Crystal; Space group; Theory; Result
intermetallic La4CoAu2; C2/m; r²SCAN; "electrons per atom (filled shells, Au 5d) 9.5; band centre from the Fermi level (filled shells, Au 5d) -4.98 eV"
iron aluminum oxide Fe2AlO4; P4122; r2SCAN+U; mean electron mass 9.40 electron masses
terbium telluride TbTe3; Cmcm; r2SCAN+rVV10; "mean Bader basin volume (Tb) 17.8 Å³; mean Bader basin volume (Te) 34.0 Å³"
potassium cobalt fluoride K4Co3F12; C2/m; r2SCAN+U; mean electron mass 46.00 electron masses